{"compound": "monoclinic Mo6Nb5Ta", "space_group": "C2/m", "system": "hafnium substituting for niobium (site 3 of 3), 1-in-10 replacement", "method": "HISS", "electronic density of states near the Fermi level (within about 0.4 eV) [states/eV per atom]": 0.692}
{"compound": "tetragonal Ir3MnLa2P4", "space_group": "P-4m2", "system": "neutral phosphorus vacancy defect (site 1 of 3), 30 atoms/cell", "method": "PBEsol", "remark": "doubtful", "electronic density of states near the Fermi level (within about 0.4 eV) [states/eV per atom]": 0.597, "DOS spin polarization near EF [%]": -4.04, "net spin magnetic moment per cell [μB]": 1.422, "maximum local spin moment [μB]": 1.727}
{"compound": "orthorhombic TaCa5N4F2", "space_group": "Amm2", "system": "neutral native nitrogen interstitial, 36 atoms/cell", "method": "r2SCAN+SOC", "electronic density of states near the Fermi level (within about 0.4 eV) [states/eV per atom]": 0.000}
{"compound": "trigonal W3NbSe7Te", "space_group": "P3m1", "system": "iodine substituting for selenium (site 4 of 7), 1-in-21 replacement", "method": "LDA", "electronic density of states near the Fermi level (within about 0.4 eV) [states/eV per atom]": 0.209}
{"compound": "SnGeTe", "space_group": "P21/m", "method": "HSE12s+SOC", "electronic density of states near the Fermi level (within about 0.4 eV) [states/eV per atom]": 0.148}
{"compound": "trigonal Al6Cu3Mn", "space_group": "P3m1", "system": "mercury substituting for aluminum (site 3 of 6), 1-in-24 replacement", "method": "rev-vdW-DF2", "electronic density of states near the Fermi level (within about 0.4 eV) [states/eV per atom]": 0.374, "DOS spin polarization near EF [%]": -35.82, "maximum local spin moment [μB]": 1.490}
{"compound": "hexagonal Sn3Y2La3", "space_group": "P6_3/mcm", "system": "neutral lanthanum vacancy defect, 32 atoms/cell", "method": "PBEsol", "electronic density of states near the Fermi level (within about 0.4 eV) [states/eV per atom]": 1.022}
{"compound": "La2Pt4GeSi3", "space_group": "P-4m2", "system": "neutral Pt vacancy (site 2 of 3), 30-atom cell", "method": "PBEsol", "electronic density of states near the Fermi level (within about 0.4 eV) [states/eV per atom]": 0.483}